| formula | symmetry | case | method | remark | top optical phonon [cm-1] |
|---|---|---|---|---|---|
| Ag2ClI | P3m1 | +1% uniaxial strain along [11-20] | DFT-PBEsol | without LO-TO splitting | 186 |
| AlNi$_8$ | I4/mmm | - | PET-OMat-S (machine-learned potential) | without LO-TO splitting | 335 |
| Ta$_3$Ba$_2$O$_8$ | C2/m | - | PET-OMat-S (machine-learned potential) | doubtful: it relaxed to a cell whose proportions differ from the given one's by over 8%; without LO-TO splitting | 583 |
| Zn$_2$HgBa | R3m | - | DFT-PBEsol | without LO-TO splitting | 166 |
| AlCo$_6$Mg$_5$ | Immm | - | MACE-MPA-0 (machine-learned potential) | without LO-TO splitting | 315 |
| TaHf | Pm$\bar{3}$m | - | DFT-r2SCAN | without LO-TO splitting | 139 |
| C4H12Cl2CoN20 | P4nc | - | PET-OMat-S (machine-learned potential) | without LO-TO splitting | 3511 |
| YScAsSb | R3m | - | HISS | without LO-TO splitting | 254 |
| Sc5GaTe4 | I4/m | - | PET-OMat-S (machine-learned potential) | without LO-TO splitting | 224 |
| Sc$_3$Te$_2$Se$_2$ | C2/m | - | DFT-PBEsol | without LO-TO splitting | 260 |
| ordered MgP$_{0.5}$As$_{1.5}$ | Cmc2$_1$ | - | PET-MAD-S 1.6 (machine-learned potential) | without LO-TO splitting | 402 |
| C$_3$H$_6$CrN$_2$O$_6$ | P2$_1$/m | external pressure of 0.5 GPa | rVV10 | without LO-TO splitting | 3480 |
| CdBeSiO$_4$ | I$\bar{4}$ | - | DFT-PBEsol | without LO-TO splitting | 904 |
| AlAsSiS | P3m1 | - | PET-OMAD-S+D3(BJ) (machine-learned potential) | doubtful: it relaxed to a cell whose proportions differ from the given one's by over 8%; without LO-TO splitting | 499 |
| MgPd4Au4 | I4/mmm | - | PET-OMat-S (machine-learned potential) | without LO-TO splitting | 223 |
| MnRuRhGe | F-43m | - | DFT-PBEsol | without LO-TO splitting | 251 |
| ordered Ba$_{0.5}$Sr$_{0.5}$TiO$_3$ | P4mm | -0.8% isotropic strain within the (001) plane | DFT-PBEsol | without LO-TO splitting | 755 |
| Mg$_5$Cu | P4/mmm | - | SevenNet-0 (machine-learned potential) | without LO-TO splitting | 222 |
| ZnOsSr$_2$O$_6$ | C2/m | - | CHGNet 0.3.0 (machine-learned potential) | without LO-TO splitting | 707 |
| C$_{14}$H$_{16}$Ag$_2$N$_6$O$_8$ | P$\bar{1}$ | external pressure of 4 GPa | r2SCAN+D3(BJ) | without LO-TO splitting | 3262 |
| Ga2ScAlO6 | C2/m | - | SevenNet-0+D3(BJ) (machine-learned potential) | without LO-TO splitting | 720 |
| InRb$_2$H$_5$ | P4/mmm | - | DFT-r2SCAN | without LO-TO splitting | 1368 |
| BiSnAu$_6$ | Pmm2 | - | DFT-PBEsol | without LO-TO splitting | 141 |
| AlYBaO$_4$ | Imma | - | SevenNet-0 (machine-learned potential) | without LO-TO splitting | 622 |